First-principles data

Calculations on a Cl–Ge defect pair (Cl_{O}–Ge_{Al}) in alpha-Al2O3 (charge +1, spin 1/2, about C1 symmetry, nucleus: O with 3 Al at 1.86 to 1.97 Å and 1 Ge at 2.21 Å, 2.21 Å from the atom with the most spin) with DD-PBE0 on HSE06 geometries (remark: this charge is never the stable one; the sign means little, as η is near 1) yield a nuclear quadrupole coupling constant of ¹⁷O of -2.06 MHz.
With harmonic transition-state theory on optB88-vdW//rev-vdW-DF2, we obtain for the elementary step SiH4* → SiH3* + H* on the Si termination of Mo3Si(110) at 6.7 nm⁻² I precoverage (slab cell with a surface area of 1.35 nm²) (remark: the same calculation in rev-vdW-DF2 missed its lab check on clean surfaces' barriers; an adsorbed state may be short-lived; the layer rearranges into a higher form than its reference, and a lower one may exist) a log10 of the forward rate coefficient in s⁻¹ at 200 °C of 0.0, a log10 of the forward rate coefficient in s⁻¹ at 300 °C of 1.8 and a log10 of the forward rate coefficient in s⁻¹ at 400 °C of 3.1.
With optB88-vdW//rev-vdW-DF2, we obtain for the surface dissociation step SiFI2* + * → SiFI* + I* on Si/Ti-terminated Ti5Si3(0001) (remark: not checked against measurements; the program warned about an electronic state) a reaction energy with each species adsorbed separately of -1.42 eV.
Calculations on the (4-1-30) surface plane of Co (P6_3/mmc, no. 194) (non-reconstructed, misoriented from (10-10), terraces capped by a narrowly spaced plane pair, energetically preferred edge termination at the PBEsol level, its lowest-coordination site being Co with 7 nearest neighbors) with r²SCAN+rVV10 on rescaled PBEsol geometries (remark: not checked against measurements) yield a work function Φ of 4.65 eV. In the lab, Co (phase not stated) shows a work function of 5 eV (clean surface in vacuum).
Calculations on H3O⁺-assisted Ge–O cleavage by aqueous HF in Ge(OH)F2-OSiH3 (a cluster model of oxidized SiGe) (reactants plus 3 explicit H2O, preformed etchant complex conc. 1 M, associative mechanism) with PBE0-D3(BJ)/SMD//B3LYP-D4 (remark: this method missed its lab check; in ωB97M-V/SMD it lies below a neighboring minimum, so is no barrier from that side) yield a free energy of TS1 (Ge–F formation with H transfer) relative to the isolated reactants at 25 °C of 30.6 kJ/mol and a free energy of the third transition state (2 hydrogen transfers) relative to the isolated reactants at 25 °C of -1.5 kJ/mol.
With LAK on r²SCAN geometries, we obtain for an O atom (bonded to 3 Ga; 2.76 Å from the defect) at an O vacancy holding two H (charge +2; as one H on metal and a hydroxyl; the missing O was bonded to 3 Ga; nearest metals Ga at 1.9 Å, Ga at 2.3 Å, Ga at 2.5 Å, Ga at 2.7 Å and Ga at 2.9 Å) in amorphous Ga2O3 (remark: such values missed their lab check; a learned potential made the glass) a ¹⁷O quadrupole coupling constant (C_Q) of 4.46 MHz.
Calculations on oxygen vacancy near the a-Al2O3/a-SiO2 interface (1.2 Å into the amorphous Al2O3 from interface 2, total charge +1, reaction: H in the O vacancy → the vacancy + H on a nearby anion) with HISS (remark: one path at one site in one model; may include a change elsewhere in the stack; not checked against measurements) yield a reaction energy of 1.38 eV.
Calculations on HCOOH* → CHOH* + O* on EtCp-precovered Ru(10-15) (1.8 EtCp/nm²) (slab cell with a surface area of 1.69 nm²) with r²SCAN+rVV10//rev-vdW-DF2 (remark: the same calculation in rev-vdW-DF2 missed its lab check on clean surfaces' barriers; any barrier to entering the layer is left out) yield an apparent activation energy relative to the gas-phase reactant of -0.62 eV.
Calculations on an O atom (bonded to 4 In; 3.22 Å from the defect) at an O vacancy with one H 2.6 Å away (charge -1; as H on metal; the missing O was bonded to 1 In, 1 Ga and 2 Zn; the metals nearest to the vacant site are Ga at 1.6 Å, In at 1.7 Å, Zn at 2.2 Å, Zn at 2.3 Å and Zn at 3.6 Å) in amorphous mixed oxide of indium, gallium and zinc in the atomic proportions 2:1:1 with HSE06 on r²SCAN geometries (remark: such values missed their lab check; a learned potential made the glass; metals trap two of the electrons, and in HSE06 such forms are almost never as stable as charge +1) yield a ¹⁷O quadrupole coupling constant (C_Q) of 2.13 MHz.
Calculations on a Ge substitutional on Hf (Ge_{Hf}) in zircon-type HfSiO4 (net spin moment: 1 μB for charge +1, 0 μB for charge 0) with r2SCAN meta-GGA (remark: one charge would lose its carrier to a band; such energies were too low in their lab check) yield an Eem for electron capture at q = +1 (vertical, if radiative) of 5.38 eV and a Franck-Condon photoionization energy for hole release from charge +1 of 0.61 eV.
With PBEsol ΔSCF on r²SCAN+rVV10 geometries, we obtain for a surface Pt atom (bonded to H and 9 Pt; 0.1 Å above the adsorbate-free surface's top heavy atom; one of 3 alike) beside the adsorbed product of the step OMe* → H2C=O* + H* (earlier: OMe is adsorbed alone) on bare (111)-oriented platinum surface (surface concentration Γ = 0.94 nm⁻²) (remark: the program warned about the relaxation's electronic state; the product may have lower forms) a Pt 4f7/2 binding energy (referenced to the Fermi level, calibrated to one measured line) of 70.87 eV and a platinum 4f7/2 core-electron binding energy shift (ΔCEBE) from the same level in the substrate of -0.19 eV.
Calculations on decohesion at a (100) layer of zinc atoms substituting for copper in Cu (Fm-3m, no. 225) (Zn areal density 3.92 nm⁻², i.e. 1 per 4 in-plane primitive cells, uncharged cell, interlayer spacing 1.79 Å at the cut) with r2SCAN meta-GGA yield a cohesive stress at a rigid separation of 0.25 Å of 16.9 GPa, a cohesive stress at a rigid separation of 0.45 Å of 21.7 GPa, a cohesive stress at a rigid separation of 0.56 Å of 22.3 GPa, a cohesive stress at a rigid separation of 0.65 Å of 22.0 GPa, a cohesive stress at a rigid separation of 0.9 Å of 19.5 GPa and a cohesive stress at a rigid separation of 1.4 Å of 12.1 GPa.
With r2SCAN meta-GGA, we obtain for an O atom (bonded to 1 Ga and 3 Zn; 3.01 Å from the defect) at an O vacancy with one H 3.4 Å away (charge -1; as H on metal; the missing O was bonded to 1 Ga and 3 Zn; the metals nearest to the vacant site are Zn at 1.5 Å, Ga at 1.6 Å, Zn at 2.8 Å, Zn at 3.3 Å and Zn at 3.4 Å) in amorphous mixed oxide of indium, gallium and zinc in the atomic proportions 1:1:2 (remark: such values missed their lab check; a learned potential made the glass; metals trap two of the electrons, and in HSE06 such forms are almost never as stable as charge +1) a ¹⁷O quadrupole coupling constant (C_Q) of 2.43 MHz and an asymmetry parameter η of the electric field gradient tensor of 0.75.
Calculations on zinc blende AlN with B on 4.17% of the cation sites and La on 4.17% of the cation sites (stress-free, one quasi-random Al44B2La2N48 cell) with HSE06 on r²SCAN+rVV10 geometries (remark: not checked against measurements) yield a VBM relative to wurtzite, aligned at the anions of 0.09 eV and a CBM relative to wurtzite CBM (aligned at the anions) of -0.75 eV.
Calculations on an N vacancy near the interface of amorphous Al2O3 on amorphous Si3N4 (1.8 Å into the amorphous Si3N4 from interface 2, at a site bonded to 3 Si) with HSE06 hybrid DFT (remark: one site in one model; this method missed its lab check) yield a charge transition level above the a-Si3N4 VBM for 0 → -1, at the fixed geometry of the initial charge state of 3.77 eV, a Franck-Condon shift in the final state of the 0 → -1 charge transition of 0.85 eV, a charge transition level above the a-Si3N4 VBM for -1 → 0, at the fixed geometry of the initial charge state of 1.81 eV, a Franck-Condon shift in the final state of the -1 → 0 charge transition of 1.11 eV and a ΔQ = (Σ mi ΔR_i²)^½ between charge states 0 and -1 of 2.4 amu^½ Å.
With DFT (PBEsol), we obtain for interfacial diffusion of Pd at the Cu(111)/Ru(0001) coincidence interface (13:12 surface unit cells, twist angle 16.1°, in-plane strain in Ru of -2.7% and -2.7%) (remark: the same calculation in r2SCAN missed its lab check; an idealized interface) an activation enthalpy of diffusion in the [-101] direction, including any defect formation enthalpy of 1.76 eV, an activation enthalpy of diffusion in the [1-21] direction, including any defect formation enthalpy of 1.76 eV, a change in diffusion activation energy from bulk to boundary (direction of lowest activation energy) of -0.44 eV and an activation energy of the triple product sδD_gb minus that of bulk diffusion (easiest direction) of -0.42 eV.
With G0W0@ωB97X-D3(BJ)//ωB97X-D3(BJ), we obtain for gaseous PtF4 (name: platinum tetrafluoride) (remark: not checked against measurements) a binding energy of occupied level 25 counted down from the HOMO, degenerate levels counted once of 38.5 eV.
Calculations on an O atom (neighbours Ga at 1.92 Å (which has 5 O), Zn at 1.97 Å (5 O), Zn at 1.98 Å (4 O), Zn at 2.08 Å (4 O)) in amorphous mixed oxide of indium, gallium and zinc in the atomic proportions 1:3:6 (quenched structure 5, no defects, broadening of 1 eV, energy axis shifted so the ZnO peak matches experiment) with r²SCAN with a full core hole (remark: not checked against measurements; a learned potential made the glass) yield a maximum cross-section σ_max of the 1st of 3 O K-edge absorption peaks of 1.10 Mb, an O K-edge XAS peak cross-section (peak 2 of 3) of 1.02 Mb and a maximum cross-section of the 3rd of 3 peaks in the O K-edge absorption spectrum of 0.74 Mb.
Calculations on a Cd substitutional on Si (Cd_{Si}) in quartz (SiO2) (P3_221, no. 154) (charge +1, spin 3/2, about C1 symmetry, nucleus: O with 1 Si at 1.67 Å, with the most spin) with HSE06 hybrid DFT (remark: a lower, rearranged state exists) yield a p-orbital spin population in the atom's PAW sphere of 0.749 electrons.
With r²SCAN+rVV10, we obtain for the etch step (*Si)SiF3 + Br(g) → *Si• + SiBrF3(g) (Br• breaking the last Si-Si back bond; once the site has reacted with 2 F2) on F-terminated Si(110) with one F per top-layer Si atom (1.25 nm² slab cell) (remark: not checked against measurements; without the halogen atom's spin-orbit coupling) an energy of adsorption before the reaction step (negative if bound) of -0.16 eV, an E_rxn, isolated reactants to isolated products of -2.61 eV and a final-state energy before desorption, relative to the separated reactants of -3.00 eV.
Calculations on C_Si + F near the 4H-SiC/SiO2 interface (polar faces) (d = 0.8 Å into 4H-SiC, interface 1: SiO2/Si-face 4H-SiC(0001)) with r2SCAN meta-GGA (remark: one site in one model; includes a wider rearrangement of the stack; not checked against measurements) yield an energy gained by moving F from an interstitial site 7.3 Å into 4H-SiC to the bound site, EF at the valence-band edge of 4H-SiC of 5.87 eV.
Calculations on the decomposition of SiF2I2* into SiF2I* and I* over Si/Ti-terminated TiSi2(131) in the C54 phase (lattice constants ordered a < b < c) with harmonic transition-state theory on RPBE//rev-vdW-DF2 (remark: it probably has a faster way to split; no saddle, as the path falls straight to the products; a reactant or product has no intact minimum) yield a log10 of the site-normalized backward rate constant in s⁻¹ at unit coverages, 300 °C of 0.6.
With transition-state theory with Eckart tunneling on r²SCAN-D4//ωB97X-D3(BJ), we obtain for the gas-phase protolysis Ti(CH3)2Cp2 + CH3OH → Ti(CH3O)(CH3)Cp2 + CH4 (remark: the same calculation in ωB97M-V missed its lab check on rates) a log10 of the bimolecular rate constant in cm³/(molecule·s) at 100 °C (high-pressure limit) of -22.4, a log10 of the bimolecular rate constant in cm³/(molecule·s) at 200 °C (high-pressure limit) of -20.9, a log10 of the bimolecular rate constant in cm³/(molecule·s) at 300 °C (high-pressure limit) of -19.9 and a log10 of the bimolecular rate constant in cm³/(molecule·s) at 400 °C (high-pressure limit) of -19.2.
With rev-vdW-DF2//r²SCAN+rVV10, we obtain for the reaction Ga* + 3 F* + THF(g) → Ga vacancy + GaF3(THF)(g) at a top Ga atom (originally bonded to 5 F) on GaF3(01-12) at its fivefold site (2.01 nm² cell) (remark: not checked against measurements) an overall reaction energy, normalised to the number of atoms removed of 2.44 eV.